{"compound": "AlCo", "space_group": "R-3m", "system": "-0.5% biaxial strain in the (0001) plane", "method": "PET-OMat-S (machine-learned potential)", "atomic volume [Å³/atom]": 12.7}
{"compound": "ordered HgS0.5Te0.5", "space_group": "R3m", "method": "LAK", "electronic DOS in a window of about ±0.2 eV centered on the Fermi energy [states/eV per atom]": 0.049}
{"compound": "VGaTe4", "space_group": "P-6m2", "method": "vdW-DF-cx", "remark": "doubtful: the cell's symmetry or starting geometry may have kept it from a lower structure", "net spin moment [μ_B/atom]": 0.13}
{"compound": "defect chalcopyrite Ga2ZnSe4", "space_group": "I-4", "method": "HSE06@PBE", "theoretical minimum vertical band gap [eV]": 2.395, "expt.": "band gap 2.2 eV (defect chalcopyrite, 298 K, approximate)"}
{"compound": "ordered In1.5Ga0.5O3", "space_group": "R-3", "system": "R-3 order with 12% unlike pairs", "method": "PBE", "atomic volume [Å³/atom]": 12.4}
{"compound": "PtNi", "space_group": "R-3m", "system": "+1.5% shear strain between [0001] and [11-20]", "method": "PBE", "net spin moment [μ_B/atom]": 0.50, "expt.": "unstrained PtNi (disordered, Fm-3m): saturation moment per atom 0.25 μB (disordered, vibrating sample magnetometer)"}
{"compound": "Si2GeO6", "space_group": "C222", "system": "+2.25% biaxial strain in the (001) plane", "method": "HSE06@PBE", "theoretical minimum vertical band gap [eV]": 6.591}
{"compound": "NiRu2", "space_group": "P-3m1", "method": "PBEsol", "E_form [eV per atom]": 0.15}